DFT results

We ran r2SCAN+rVV10 on a Br atom (bonded to 2 Zr of the surface) of reacted Br2 (split into Br (on Zr) and Br (on O and Zr)) on clean m-ZrO2(-111) (0.75 nm⁻² coverage) (remark: other products may be lower) and found that its shortest Br–Zr_surf bond distance is 2.85 Å, its d_max(Br–Zr_surf) is 3.10 Å and its z − z(top heavy atom of the adsorbate-free surface) is 1.2 Å.